open-framework Si (Si24) (Cmcm) (-1% biaxial strain in the (010) plane) was studied in SCAN+rVV10, where its strain energy equals 2.667 meV atom⁻¹ and its average in-plane stress (tensile positive) equals -1.959 GPa. Within PET-OMat-S (machine-learned potential), ScAlGa (I4/mmm) is found to have a lowest zone-centre optic mode frequency (negative when imaginary) of 96.24 cm⁻¹. Within PET-OMat-S (machine-learned potential), monoclinic WHf2O6 (C2) is found to have an average volume per atom of 23 Å3/atom. Within r²SCAN+D4, BaMg3O4 (Pm-3m) is found to have a ΔE_f of -2.3 eV/atom. NbRuIrMo (Pmmm) was studied in LDA, where its ΔE_f equals -0.2 eV/atom. Within rev-vdW-DF2, rhombohedral ZnAs2Te (R3m) is found to have a ΔE_f of -0.1 eV/atom. Within HSE06, monoclinic Rb3Cr3Se5S (Cm) is found to have a mean nearest-neighbour (NN) distance of selenium for a coordination number of 3 of 2.585 Å and a mean nearest-neighbour (NN) distance of sulfur for a coordination number of 3 of 2.480 Å. Within HSE06, CaCu2SeS (C2/m) is found to have a ΔE_f of -1.1 eV/atom. Within r2SCAN, Al3NPAs (P3m1) (+1% uniaxial strain along [1-100]) is found to have a strain energy of 0.445 meV atom⁻¹ and a uniaxial stress (+ tensile, − compressive) of 0.846 GPa. Within HSE06, KSnH (Ama2) (-2% biaxial strain in the (001) plane) is found to have a distance from tin to the furthest atom in its first coordination sphere of 1.801 Å and a strain perpendicular to the (001) plane of 1.990 %. cubic Ta2WIr (Fm-3m) was studied in HSE06, where its bulk modulus K equals 284 GPa. orthorhombic ordered Cd0.5Hg0.5S0.25Se0.5Te0.25 (Amm2) was studied in HSE12s, where its calculated min. direct gap equals 0.310 eV. trigonal Al6N5P (P31m) (-2.4% biaxial strain in the (0001) plane) was studied in LAK, where its strain energy equals 18.84 meV atom⁻¹ and its average in-plane stress (tensile positive) equals -10.86 GPa. rhombohedral Ti3N4 (R-3m) was studied in PBEsol, where its stiffness matrix element C44 equals 109.0 GPa, its ν_VRH equals 0.362, its longitudinal sound velocity v_l (polycrystalline) equals 8.210 km s⁻¹, its speed of sound (shear waves, polycrystal) equals 3.816 km s⁻¹ and its Debye temperature from elastic constants equals 600.2 K. Within r2SCAN, LaSc3S4 (Pm-3m) (-1.5% biaxial strain in the (001) plane) is found to have a density of states within about 0.2 eV of the Fermi energy of 0.549 states/eV per atom, a strain energy of 7.282 meV atom⁻¹ and an average in-plane stress (tensile positive) of -4.037 GPa. Ir2PtNi (I-4m2) (-0.75% biaxial strain in the (001) plane) was studied in r2SCAN (remark: without LO-TO splitting), where its maximum zone-center phonon frequency (no LO-TO splitting) equals 224 cm⁻¹. Within PBEsol, tetragonal ordered InP0.8As0.2 (I-4m2) is found to have an electron effective mass of 0.03 m_e. tetragonal Ba4PbO5 (I4) (+3% biaxial strain in the (001) plane) was studied in r2SCAN, where its average volume per atom equals 21 Å3/atom. Within PBEsol, YSbO4 (I41/a) is found to have a lowest zone-centre optic mode frequency (negative when imaginary) of 70.41 cm⁻¹, a direction-averaged optical dielectric constant of 4.598, a n_∞ (orientational average) of 2.144 and a birefringence n_∥ − n_⊥ relative to the optic axis of -0.041. Hg2Zn4S5Se (R3m) (+1% biaxial strain in the (0001) plane) was studied in HSE06, where its calculated min. direct gap equals 1.555 eV, its strain energy equals 1.636 meV atom⁻¹ and its average in-plane stress (tensile positive) equals 1.156 GPa. orthorhombic TiCuAl4 (Amm2) was studied in rMS-RPBEl, where its ΔE_f equals -0.3 eV/atom. Within r2SCAN, tetragonal TaTi3C2N2 (P4/mmm) is found to have a density of states within about 0.2 eV of the Fermi energy of 0.347 states/eV per atom. tetragonal Nb3Si2 (P4/mbm) was studied in HSE06, where its average volume per atom equals 16 Å3/atom. tetragonal CaMgAu2 (P4/mmm) (+3.6% shear strain between [100] and [001]) was studied in PBEsol, where its lowest zone-centre optic mode frequency (negative when imaginary) equals 62.04 cm⁻¹.